First-principles data

| Crystal | Symmetry | System | Method | Remark | Result |
|---|---|---|---|---|---|
| the gas-phase reaction InH2Ph → InH + C6H6 | - | - | transition-state theory on PBE0-D3(BJ) | not checked against measurements | log10 of the high-pressure rate constant in s⁻¹ (200 °C) -10.7; log10 of the high-pressure rate constant in s⁻¹ (300 °C) -6.5; log10 of the high-pressure rate constant in s⁻¹ (400 °C) -3.5 |
| Si(100)-(2×1), with one H on each dimer atom | - | etch step Cl2(g) → Cl (on a further Si and a further Si) + Cl (on a further Si), with the surface's Si-Si parted (the first reaction of Cl2 near the Si-Si back bond of (*Si)SiCl3; once the site has reacted with 2 HCl), 1.18 nm² cell | rev-vdW-DF2//r2SCAN+rVV10 | r2SCAN+rVV10 missed its lab check on barriers; a lower path may exist; another bond may react more easily | activation barrier (from the adsorbed state) 0.30 eV; transition-state energy (relative to the separated reactants) 0.05 eV; reverse barrier 0.66 eV; overall barrier (largest rise from any state to a later one) 0.30 eV |
| Ni4Sc3Ge4 | Immm | r2SCAN-relaxed structure, a < b < c | PBEsol + Boltzmann transport with a constant mean free path | the same calculation in r2SCAN missed its lab check | apparent carrier density from the size of the mean Hall coefficient at 295 K 5.50 ×10²² cm⁻³; Hall mobility at 295 K per nm of mean free path 0.530 cm²/(V s) |
| ferroelectric NbLiO3 | R3c | boron on the oxygen site (B_O) | r2SCAN with HSE06 band edges | an unsure finite-size correction; the host's gap is unsure | transition level above valence band (+5/+3) 3.81 eV; transition level below conduction band (+5/+3) 1.22 eV |